AlMoTi₂ (Fm3̄m) was studied in PET-OMAD-S (machine-learned potential), where its bulk elastic modulus equals 149 GPa.

Ni₂FeTe₃ (R3̄c) was studied in DFT-PBEsol, where its bulk elastic modulus equals 112 GPa.

AlGaTe₃ (Cc) was studied in DFT-PBEsol, where its bulk elastic modulus equals 27 GPa.

ordered GeS₀.₄Te₀.₆ (Cm) was studied in PET-OMat-S (machine-learned potential), where its bulk elastic modulus equals 31 GPa.

Within DFT-PBEsol, ordered SrGaAlTe₀.₅S₃.₅ (Cm) is found to have a bulk elastic modulus of 36 GPa.

Zn₄CuRuLa₂ (Amm2) was studied in PET-MAD-S 1.6 (machine-learned potential), where its bulk elastic modulus equals 74 GPa.

VTaHf₂C₄ (I4/mmm) was studied in DFT-PBEsol, where its bulk elastic modulus equals 280 GPa.

Within PET-OMAD-S (machine-learned potential), Sn₇S₅Se₂ (R3̄m) is found to have a bulk elastic modulus of 58 GPa.

Within PBEsol+D3(BJ), RbCdP (P63/mmc) is found to have a bulk elastic modulus of 37 GPa.

Within PET-MAD-S 1.6 (machine-learned potential), Cu₂Pd₃V (P4/mmm) is found to have a bulk elastic modulus of 153 GPa.

FeMnCa₄N₄ (Cm) was studied in DFT-r2SCAN (remark: not the ground state; doubtful), where its bulk elastic modulus equals 87 GPa.

Within MACE-MPA-0 (machine-learned potential), Al5Ge3 (P1) is found to have a bulk elastic modulus of 45 GPa.